According to r2SCAN, Sr2RhIrO6 (C2/m) has a distance between the nearest iridium and oxygen atoms of 1.98 Å, a distance between the nearest rhodium and oxygen atoms of 2.04 Å and a distance between the nearest strontium and oxygen atoms of 2.41 Å.